rev-vdW-DF2 predicts that an ordered monolayer of the alkyne C8H6 (R-C≡CH → RCC* + ½ H2, R = phenyl) on bare Cu(111) (3.64 molecules per nm², 1 per cell) (remark: not checked against measurements) has a reaction energy per molecule (from the uncoated surface and the gas, negative if favourable) of -1.04 eV, a reaction energy per area (from the uncoated surface and the gas, negative if favourable) of -3.8 eV/nm² and a work function of the uncoated surface of 5.07 eV.